DFT results

Calculations on Cr₂FeV₃ (P4/mmm) with r2SCAN yield a shortest V–Cr distance of 2.53 Å and a shortest V–Fe distance of 2.54 Å.
With r2SCAN+rVV10, we obtain for Ce₂PaS₆Tl₃ (C2/m) a shortest Pa–S distance of 2.77 Å, a shortest Ce–S distance of 2.87 Å and a shortest Tl–S distance of 3.22 Å.
With r2SCAN+rVV10, we obtain for BiCaLi (P6̄2m) a shortest Li–Bi distance of 2.94 Å and a shortest Ca–Bi distance of 3.25 Å.
Calculations on CoIr8 (I4/mmm) with r2SCAN yield a shortest Co–Ir distance of 2.69 Å and a minimum Ir–Ir interatomic distance of 2.69 Å.
With r2SCAN, we obtain for Ti2TaB4 (Immm) a minimum B–B interatomic distance of 1.79 Å, a shortest Ti–B distance of 2.33 Å and a shortest Ta–B distance of 2.42 Å.
With r2SCAN, we obtain for Co₂SbY₅ (Fmmm) a minimum Co–Co interatomic distance of 2.29 Å, a shortest Y–Co distance of 2.83 Å and a shortest Y–Sb distance of 3.22 Å.
With r2SCAN, we obtain for ZrAgIn (P-6m2) a shortest Ag–In distance of 2.74 Å and a shortest Zr–Ag distance of 3.16 Å.
With r2SCAN, we obtain for AsCr₄P₃ (Pmm2) a shortest Cr–P distance of 2.40 Å and a shortest Cr–As distance of 2.52 Å.